First-principles data

When KGdTe2 in R-3m is calculated with r2SCAN+rVV10, the rms displacement of K along c at 298 K is 0.130 Å, the rms vibrational amplitude of potassium in a direction perpendicular to c at 298 K is 0.143 Å, the rms displacement of Gd along c at 298 K is 0.116 Å, the rms vibrational amplitude of gadolinium in a direction perpendicular to c at 298 K is 0.098 Å, the rms displacement of Te along c at 298 K is 0.109 Å and the rms vibrational amplitude of tellurium in a direction perpendicular to c at 298 K is 0.105 Å. We ran r2SCAN+rVV10 on Mg2GeSe4 in I-42m and found that its rms displacement of Mg along c at 298 K is 0.149 Å, its rms vibrational amplitude of magnesium in a direction perpendicular to c at 298 K is 0.125 Å, its rms displacement of Ge along c at 298 K is 0.111 Å, its rms vibrational amplitude of germanium in a direction perpendicular to c at 298 K is 0.118 Å, its rms displacement of Se along c at 298 K is 0.139 Å and its rms vibrational amplitude of selenium in a direction perpendicular to c at 298 K is 0.122 Å. We ran r2SCAN+U+rVV10 on PdMnO4 in C2/m, No. 12 and found that its root-mean-square displacement of oxygen atoms along a at 298 K is 0.092 Å, its root mean square displacement (RMSD) of O along the crystallographic b axis at 298 K is 0.070 Å and its rms displacement of O along c at 298 K is 0.070 Å. When BaLiAs in P-6m2, No. 187 is calculated with r2SCAN+rVV10, the rms displacement of Li along c at 298 K is 0.132 Å, the rms vibrational amplitude of lithium in a direction perpendicular to c at 298 K is 0.122 Å, the rms displacement of Ba along c at 298 K is 0.110 Å, the rms vibrational amplitude of barium in a direction perpendicular to c at 298 K is 0.103 Å, the rms displacement of As along c at 298 K is 0.117 Å and the rms vibrational amplitude of arsenic in a direction perpendicular to c at 298 K is 0.097 Å. When HfNiCl6 in P-31c, No. 163 is calculated with r2SCAN+U+rVV10, the rms displacement of Ni along c at 298 K is 0.138 Å, the rms vibrational amplitude of nickel in a direction perpendicular to c at 298 K is 0.120 Å, the rms displacement of Hf along c at 298 K is 0.136 Å, the rms vibrational amplitude of hafnium in a direction perpendicular to c at 298 K is 0.113 Å, the rms displacement of Cl along c at 298 K is 0.143 Å and the rms vibrational amplitude of chlorine in a direction perpendicular to c at 298 K is 0.135 Å. We ran r2SCAN+U on CoIrAsO6 in P-31c and found that its rms displacement of Co along c at 298 K is 0.078 Å, its rms vibrational amplitude of cobalt in a direction perpendicular to c at 298 K is 0.068 Å, its rms displacement of Ir along c at 298 K is 0.060 Å, its rms vibrational amplitude of iridium in a direction perpendicular to c at 298 K is 0.053 Å, its rms displacement of As along c at 298 K is 0.074 Å and its rms vibrational amplitude of arsenic in a direction perpendicular to c at 298 K is 0.057 Å. When Bi2TbO4Br in P4/mmm, No. 123 is calculated with r2SCAN meta-GGA, the rms displacement of Br along c at 298 K is 0.129 Å and the rms vibrational amplitude of bromine in a direction perpendicular to c at 298 K is 0.118 Å. When TiBe12 in I4/mmm is calculated with r2SCAN meta-GGA, the rms displacement of Ti along c at 298 K is 0.059 Å, the rms vibrational amplitude of titanium in a direction perpendicular to c at 298 K is 0.054 Å, the rms displacement of Be along c at 298 K is 0.078 Å and the rms vibrational amplitude of beryllium in a direction perpendicular to c at 298 K is 0.073 Å. When MnMgSiO5 in P-1, No. 2 is calculated with r2SCAN+U, the root-mean-square displacement of magnesium atoms along a at 298 K is 0.083 Å, the root mean square displacement (RMSD) of Mg along the crystallographic b axis at 298 K is 0.077 Å, the rms displacement of Mg along c at 298 K is 0.162 Å, the root-mean-square displacement of manganese atoms along a at 298 K is 0.055 Å, the root mean square displacement (RMSD) of Mn along the crystallographic b axis at 298 K is 0.055 Å and the rms displacement of Mn along c at 298 K is 0.052 Å. We ran r2SCAN meta-GGA on scheelite-type MoBaO4 and found that its rms displacement of Ba along c at 298 K is 0.091 Å, its rms vibrational amplitude of barium in a direction perpendicular to c at 298 K is 0.100 Å, its rms displacement of Mo along c at 298 K is 0.099 Å, its rms vibrational amplitude of molybdenum in a direction perpendicular to c at 298 K is 0.087 Å, its rms displacement of O along c at 298 K is 0.123 Å and its rms vibrational amplitude of oxygen in a direction perpendicular to c at 298 K is 0.123 Å. We ran r2SCAN+U on CrSeO3F in P-1, No. 2 and found that its root-mean-square displacement of chromium atoms along a at 298 K is 0.061 Å, its root mean square displacement (RMSD) of Cr along the crystallographic b axis at 298 K is 0.064 Å, its rms displacement of Cr along c at 298 K is 0.063 Å, its root-mean-square displacement of selenium atoms along a at 298 K is 0.077 Å, its root mean square displacement (RMSD) of Se along the crystallographic b axis at 298 K is 0.067 Å and its rms displacement of Se along c at 298 K is 0.071 Å. When RhInCa2O6 in P21/c, No. 14 is calculated with r2SCAN meta-GGA, the root-mean-square displacement of calcium atoms along a at 298 K is 0.085 Å, the root mean square displacement (RMSD) of Ca along the crystallographic b axis at 298 K is 0.079 Å, the rms displacement of Ca along c at 298 K is 0.088 Å, the root-mean-square displacement of indium atoms along a at 298 K is 0.065 Å, the root mean square displacement (RMSD) of In along the crystallographic b axis at 298 K is 0.065 Å and the rms displacement of In along c at 298 K is 0.066 Å. When VSc2FeO6 in P1, No. 1 is calculated with r2SCAN+U, the root-mean-square displacement of iron atoms along a at 298 K is 0.071 Å, the root mean square displacement (RMSD) of Fe along the crystallographic b axis at 298 K is 0.071 Å, the rms displacement of Fe along c at 298 K is 0.081 Å, the root-mean-square displacement of scandium atoms along a at 298 K is 0.066 Å, the root mean square displacement (RMSD) of Sc along the crystallographic b axis at 298 K is 0.070 Å and the rms displacement of Sc along c at 298 K is 0.071 Å. We ran r2SCAN meta-GGA on MgSbAsO6 in P-31c, No. 163 and found that its rms displacement of Mg along c at 298 K is 0.077 Å, its rms vibrational amplitude of magnesium in a direction perpendicular to c at 298 K is 0.080 Å, its rms displacement of Sb along c at 298 K is 0.069 Å, its rms vibrational amplitude of antimony in a direction perpendicular to c at 298 K is 0.051 Å, its rms displacement of As along c at 298 K is 0.063 Å and its rms vibrational amplitude of arsenic in a direction perpendicular to c at 298 K is 0.052 Å. When MgTeO4 in P2/c is calculated with r2SCAN meta-GGA, the root-mean-square displacement of oxygen atoms along a at 298 K is 0.075 Å, the root mean square displacement (RMSD) of O along the crystallographic b axis at 298 K is 0.073 Å and the rms displacement of O along c at 298 K is 0.070 Å. When TiLiKSe3 in C2/c, No. 15 is calculated with r2SCAN+rVV10, the root-mean-square displacement of titanium atoms along a at 298 K is 0.123 Å, the root mean square displacement (RMSD) of Ti along the crystallographic b axis at 298 K is 0.110 Å, the rms displacement of Ti along c at 298 K is 0.106 Å, the root-mean-square displacement of selenium atoms along a at 298 K is 0.129 Å, the root mean square displacement (RMSD) of Se along the crystallographic b axis at 298 K is 0.138 Å and the rms displacement of Se along c at 298 K is 0.122 Å.